{"compound": "orthorhombic MgZn3O4", "space_group": "Pmm2", "system": "-0.8% uniaxial strain along [100]", "method": "PBE+U", "electron effective mass [m_e]": 0.26}
{"compound": "rhombohedral HgCd2Zn2S5", "space_group": "R3m", "system": "+1% biaxial strain in the (0001) plane", "method": "PBE", "electron effective mass [m_e]": 0.10}
{"compound": "Sb2SeTe2", "system": "sheet", "method": "PBEsol", "electron effective mass [m_e]": 0.10}
{"compound": "In2ClI", "space_group": "Amm2", "system": "+1.2% biaxial strain in the (001) plane", "method": "GLLB-SC", "electron effective mass [m_e]": 0.31}
{"compound": "hexagonal Sc2LuAlO6", "space_group": "P-6m2", "system": "+3% uniaxial strain along [0001]", "method": "PBEsol", "electron effective mass [m_e]": 0.58}
{"compound": "tetragonal SrSnO3", "system": "+3% biaxial strain in the (100) plane, other dimensions held", "method": "r2SCAN", "electron effective mass [m_e]": 0.28}
{"compound": "monoclinic H2CdTiO4", "space_group": "Pm", "method": "mBJ", "electron effective mass [m_e]": 2.98}
{"compound": "monoclinic GeSi5N8", "space_group": "Pm", "system": "-1.5% uniaxial strain along [010]", "method": "PBE", "remark": "doubtful", "electron effective mass [m_e]": 0.77}